Within revM06, PbS2Sn [#59] (constrained to the PbSnSe2 lattice) is found to have a theoretical E_g of 2.1 eV. Measurements on unstrained PbS2Sn (Pnma) find an optical gap of 1.05 eV.
Within DFT-LDA, B27 SiTi (+1.12% [100]/[010] shear strain) is found to have a theoretical E_g of 0.0 eV. When unstrained SiTi (Pnma) is measured, the band gap is 0 eV (metallic, no gap).
Within HSE03, Bi2In3 [#164] (constrained to the In3Sb2 lattice) is found to have a theoretical E_g of 0.0 eV.
InClBr2 [Cm] was studied in B1WC, where its theoretical E_g equals 3.9 eV.